Simulation summary

| Compound | System | Functional | Remark | Result |
|---|---|---|---|---|
| the gas-phase protolysis TaH2I3 + H2 → TaH3I2 + HI | - | ωB97X-D3(BJ) | - | reaction entropy at 298 K and 1 bar 46.4 J/(mol K); zero-point contribution to the reaction enthalpy 0.6 kJ/mol |
| amorphous In-Zn-O with In:Zn = 2:1 | O atom (neighbours In at 2.10 Å (which has 4 O), In at 2.11 Å (5 O), In at 2.17 Å (5 O); 1.89 Å from the defect) at an O vacancy (charge +2; the missing O was bonded to 2 In and 1 Zn; nearest metals In at 2.4 Å, Zn at 2.6 Å, In at 2.8 Å, In at 3.0 Å and In at 3.1 Å) | r²SCAN with a full core hole | such values missed their lab check; a learned potential made the glass | shift of the onset of the O K-edge absorption (relative to the same atom without the defect) -0.25 eV; shift of the centroid of the O K-edge absorption (relative to the same atom without the defect) 0.07 eV |
| cubic diamond (carbon) | complex formed by a substitutional magnesium dopant and a carbon vacancy, net magnetization 1 μB (q = +1), 0 μB (q = 0) | r²SCAN | the spin is unsure; may be a broken-symmetry spin state; such values missed their lab check | relaxation energy (charge +1, from the geometry of charge 0) 0.08 eV; Huang Rhys factor (charge +1, from the geometry of charge 0) 0.90; effective phonon energy (charge +1, along the +1/0 configuration coordinate) 91 meV; relaxation energy (charge 0, from the geometry of charge +1) 0.09 eV; Huang Rhys factor (charge 0, from the geometry of charge +1) 0.93; effective phonon energy (charge 0, along the +1/0 configuration coordinate) 96 meV |
| wurtzite gallium(III) nitride | complex formed by a boron substitutional on gallium and a nitrogen interstitial, charge +2, Cs symmetry, atom: the defect's B, with 3 N as neighbours | r²SCAN | - | on-site force constant (stiffest axis, with all other atoms held) 43.1 eV/Å²; on-site force constant (middle axis, with all other atoms held) 36.3 eV/Å²; on-site force constant (softest axis, with all other atoms held) 16.6 eV/Å² |
| Si dangling-bond defect of the Si_2O≡Si type near the interface of HfO₂ on Si(001) | 0.4 Å into the Si from interface 1, the upper (001) face of Si against HfO2, total charge 0, reaction: Si-H + NH3 → Si-NH2 + H2 | RPBE | one path at one site in one model; the products have a lower arrangement; not checked against measurements | energy of the final state relative to the neutral passivated site alone and NH3 in the gas 1.02 eV |
| H-terminated Ge(100)-(2×1) (one H per dimer atom) | band of the N-C stretch of CH2 bonded to C and N (mixed with the C-C stretch of CH3 bonded to C; the lower in wavenumber of 2 such; one mode per cell) at the reacting site after the step Ge-H* + Hf(NEtMe)4 → Ge-NEtMe* + HfH(NEtMe)3, cell area 1.3 nm² | GGA-PBEsol | not checked against measurements; the product may have lower forms | infrared intensity (per cell, field normal to the surface) 9.2 km/mol |
| reaction Hf(NH₂)Cl* + H* → Hf(NH₂)* + HCl* on the Hf/N-terminated HfN(100) surface | - | optB88-vdW//rev-vdW-DF2 | the same calculation in rev-vdW-DF2 missed its lab check; the saddle is only one stage's, and another may be higher; freeing the products takes more than this barrier; DFT didn't follow the whole path; a reactant or product has no intact minimum | activation barrier from the separately adsorbed reactants 3.83 eV |
| regular Si-Si bond plus O near the Si₄O₅N₂-on-Si(001) interface | d_int = 0.1 Å (in a-Si₄O₅N₂, from interface #2) | r²SCAN | one site in one model; a lower state of another sort isn't counted; the defect moves or rebonds away from this site; not checked against measurements | binding energy (positive if bound) relative to a free O atom (charge 0 before and after) 6.33 eV; binding energy (positive if bound) relative to a free O atom (Fermi level at the VBM of Si) 6.33 eV; binding energy (positive if bound) relative to a free O atom (Fermi level at mid-gap of Si) 6.33 eV; binding energy (positive if bound) relative to a free O atom (Fermi level at the CBM of Si) 6.33 eV |
| Si_Hf defect near the interface between amorphous HfO₂ and the amorphous InGaZn₄O₇ beneath it | within a-HfO₂, 5.4 Å beyond interface 1, first shell of 7 O | r²SCAN | one site in one model; shallow levels aren't counted | stable charge across the gap of amorphous InGaZn4O7 0.00 e |
| amorphous SiO₂ surface with 1.4 free OH/nm² | etch step (*O)SiF3 + HF(g) + NH3(g) → *OH + NH3(g) + SiF4(g) (HF breaking the last Si-O back bond, with NH3 as the proton's relay; once the site has reacted with 2 HF), at the Si atom initially coordinated to three F at 1.56, 1.57 and 1.58 Å and one O at 1.59 Å, breaking the 1.59 Å bond, 1.45 nm² supercell | r²SCAN+rVV10 | one patch of a glass that a learned potential made; one site of one small amorphous model; the saddle covers only a later part of the step; the surface is metastable, as it has a lower form; charges from the smooth valence density | Bader charge of the reacting O atom at the transition state -1.51 e; Bader charge of the reacting Si atom at the transition state 3.29 e; Bader charge of the reacting F atom at the transition state -0.83 e; Bader charge of the reacting N atom at the transition state -1.31 e |
| •N≡Si2Ga dangling bond with an added F, near the interface of Si₃N₄ on polar-face GaN | 1.1 Å into amorphous Si₃N₄ from interface 1 (Ga face, (0001), of GaN) | HSE | one site in one model; shallow levels aren't counted; a lower structure may be missing; the passivant doesn't stay bonded at the defect; the defect moves or rebonds away from this site; a nearby site is lower; a lower state of another sort isn't counted; the carrier is trapped on other atoms nearby | stable charge with the Fermi level at the VBM of GaN 1 e; stable charge with the Fermi level at the CBM of GaN -2 e |
| W(CO)6 adsorbed on bare monoclinic HfO2(001) | coverage 0.95 per nm², intact | HSE06-D3//r²SCAN+rVV10 | not checked against measurements; the surface is metastable, as it has a lower form; a bond of the surface opens | adsorption energy (negative if bound) -2.59 eV |